DFT results

We ran HISS on the Si_2O≡Si• dangling bond with added OH, near the HfSiO4/Si(001) interface (0.6 Å deep in Si, interface 2, bottom Si(001)/HfSiO4 interface) (remark: one site in one model; the site was built around H, so may be tight; a lower structure may be missing; not checked against measurements) and found that its passivation reaction energy (negative if exothermic) exchanging atoms with O2 molecules and H2 molecules (Fermi level at mid-gap of Si) is -4.74 eV and its passivation reaction energy (negative if exothermic) from H2O, releasing 1/2 H2 (Fermi level at mid-gap of Si) is -1.98 eV.
We ran r2SCAN on a Ge dangling bond (backed by three O) with added OH near the interface of nitrided GeO2 on Ge(001) (in the amorphous GeO2, 5.1 Å away from interface 1) (remark: one site in one model; the defect moves or rebonds away from this site; the site was built around H, so may be tight; a lower structure may be missing; not checked against measurements) and found that its passivation reaction energy (negative if exothermic) exchanging atoms with O2 molecules and H2 molecules (Fermi level at mid-gap of Ge) is -4.06 eV and its passivation reaction energy (negative if exothermic) from H2O, releasing 1/2 H2 (Fermi level at mid-gap of Ge) is -1.57 eV.
We ran HSE06 on a Ga dangling bond (backed by two As and one O) with added OH near the interface of Al2O3 on cation-terminated In0.5Ga0.5As(001) (in the In0.5Ga0.5As layer, 0.3 Å from its lower cation-terminated (001) boundary with Al2O3 (interface 2)) (remark: one site in one model; the site was built around H, so may be tight; a lower structure may be missing; the passivant also bonds to other atoms; not checked against measurements) and found that its passivation reaction energy (negative if exothermic) exchanging atoms with O2 molecules and H2 molecules (Fermi level at mid-gap of In0.5Ga0.5As) is -3.02 eV and its passivation reaction energy (negative if exothermic) from H2O, releasing 1/2 H2 (Fermi level at mid-gap of In0.5Ga0.5As) is -0.40 eV.
When an N vacancy with added OH near the interface of Si3N4 on the polar faces of GaN (1.2 Å from the Ga-face GaN (0001) interface (interface 1) into the amorphous Si3N4) is calculated with HISS (remark: one site in one model; the passivant doesn't stay bonded at the defect; not checked against measurements), the passivation reaction energy (negative if exothermic) exchanging atoms with O2 molecules and H2 molecules (Fermi level at mid-gap of GaN) is -6.70 eV and the passivation reaction energy (negative if exothermic) from H2O, releasing 1/2 H2 (Fermi level at mid-gap of GaN) is -3.94 eV.